Simulation summary

BLYP predicts that Sc2CuAl (Amm2, orthorhombic) has a density of states within about 0.2 eV of the Fermi energy of 0.925 states/eV per atom and a mean Fermi velocity ⟨v_F⟩ of 2.542 10⁵ m/s.